Crystal; Theory; Remark; log10 of the high-pressure-limit rate constant (cm³ molecule⁻¹ s⁻¹) at 100 °C; log10 of the high-pressure-limit rate constant (cm³ molecule⁻¹ s⁻¹) at 200 °C; log10 of the high-pressure-limit rate constant (cm³ molecule⁻¹ s⁻¹) at 300 °C; log10 of the high-pressure-limit rate constant (cm³ molecule⁻¹ s⁻¹) at 400 °C
gas-phase reaction SiH(CH3)3 + CH3CH2OH → Si(CH3)3(OCH2CH3) + H2; transition-state theory with Eckart tunneling on PBE0-D3(BJ)//ωB97X-D3(BJ); the same calculation in ωB97M-V missed its lab check on rates; -33.3; -29.3; -26.8; -24.9
the gas-phase oxidative addition Ru(CH2CHCH2)2 + NH3 → RuH(CH2CHCH2)2(NH2); transition-state theory with Eckart tunneling on ωB97M-V//ωB97X-D3(BJ); "this method missed its lab check on rates; may be far slower at low pressure"; -17.3; -16.7; -16.2; -15.8
gas-phase reaction Ga(C2H5)F2 + HF → GaF3 + C2H6; transition-state theory with Eckart tunneling on PBE0-D3(BJ)//ωB97X-D3(BJ); the same calculation in ωB97M-V missed its lab check on rates; -19.1; -17.9; -17.0; -16.4
gas-phase silylation Ti(CH3)2Cp2 + SiH4 → Ti(SiH3)(CH3)Cp2 + CH4; transition-state theory with Eckart tunneling on r2SCAN-D4//ωB97X-D3(BJ); not checked against measurements; -29.4; -26.3; -24.3; -22.8